First-principles data

## BiHf2 (space group C2/m)
HSE06, intrinsic part, bands filled at 300 K results
spin Hall conductivity (HSE06): -387 ħ/e S/cm
HSE06 spin Hall conductivity with spin polarization parallel to the spin current: 363 ħ/e S/cm